Crystal & Symmetry & Case & Method & Theoretical VBM–CBM gap [eV] \\
\hline
Mg$_2$ZnO$_3$ & P-6m2 & biaxially strained by +2% in the (0001) plane & M06 & 4.25 \\
wolframite indium orthotantalate & P2/c & [100], [010] shear strain component = +4.5% & DFT (PBEsol) & 3.64 \\
W6PtGa & Pm-3 & - & hybrid DFT (HSE06) & 0.00 \\
O & Cmcm & at 3 GPa & SCAN+rVV10 & 1.05 \\
Te$_2$Se & Pnnm & - & HSE06+D3(BJ) & 0.69 \\
VNO & I4$_1$md & - & DFT (PBEsol) & 0.32 \\
Rb$_2$InGaS$_4$ & P2/m & - & SCAN & 1.87 \\
FrCsIn$_2$S$_4$ & C2 & - & DFT (r2SCAN) & 2.89 \\
AuCuSc$_2$O$_4$ & P-6m2 & pressure: 4 GPa & hybrid DFT (HSE06) & 3.08 \\
Ta3InB & Pm-3m & - & hybrid DFT (HSE06) & 0.00 \\
Ba$_2$BiSbO$_6$ & C2/m & - & r2SCAN+D4 & 2.30 \\
LiGeP & R3m & - & r2SCAN+D3(BJ) & 0.59 \\